DFT results

With r²SCAN+rVV10, we obtain for Sb8Se3S9 in P-1, No. 2 a rms displacement along one axis at 298 K (Sb) of 0.129 Å, a rms displacement along one axis at 298 K (Se) of 0.114 Å and a rms displacement along one axis at 298 K (S) of 0.119 Å. With r²SCAN + SOC, we obtain for holes in Li2CN2 in I4/mmm a Seebeck coefficient at 600 K (doping 1e+18 per cm³) of 716 μV/K, a Seebeck coefficient at 600 K (doping 1e+19 per cm³) of 518 μV/K, a Seebeck coefficient at 600 K (doping 1e+20 per cm³) of 322 μV/K and a Seebeck coefficient at 600 K (doping 1e+21 per cm³) of 142 μV/K. Calculations on TiMnCoGe in F-43m, No. 216 with r2SCAN yield a static dielectric constant of 56.4. With HSE06 + SOC, we obtain for electrons in CaHfO3 in R-3 a Seebeck coefficient at 600 K (doping 1e+18 per cm³) of -528 μV/K, a Seebeck coefficient at 600 K (doping 1e+19 per cm³) of -335 μV/K, a Seebeck coefficient at 600 K (doping 1e+20 per cm³) of -184 μV/K and a Seebeck coefficient at 600 K (doping 1e+21 per cm³) of -146 μV/K. With r2SCAN, we obtain for Ga2SiO4F2 in Pnma, No. 62 an electron Frohlich coupling of 1.87, an electron polaron binding of 147 meV, an electron polaron mass of 0.58 m_e, a hole Frohlich coupling of 5.28, a hole polaron binding of 438 meV and a mean longitudinal polar phonon of 77 meV. Calculations on holes in witherite (barium carbonate) with r²SCAN + SOC yield a Seebeck coefficient at 900 K (doping 1e+18 per cm³) of 812 μV/K, a Seebeck coefficient at 900 K (doping 1e+19 per cm³) of 614 μV/K, a Seebeck coefficient at 900 K (doping 1e+20 per cm³) of 415 μV/K and a Seebeck coefficient at 900 K (doping 1e+21 per cm³) of 217 μV/K. Calculations on Sr2Mg17 in P63/mmc, No. 194 with r2SCAN yield a vibrational free energy (50 K) of 31 meV/atom, a vibrational free energy (100 K) of 27 meV/atom, a vibrational free energy (200 K) of 9 meV/atom, a vibrational free energy (298 K) of -20 meV/atom, a vibrational free energy (600 K) of -152 meV/atom and a vibrational free energy (1000 K) of -387 meV/atom. With r²SCAN+rVV10, we obtain for Pt2SnO6 in C2/m, No. 12 (300 K) a cubic forces at classical thermal displacements percent of harmonic of 12, a four phonon percent of heat carrying phonons scattering of 5 and a tunnelling percent of conductivity of 0.00.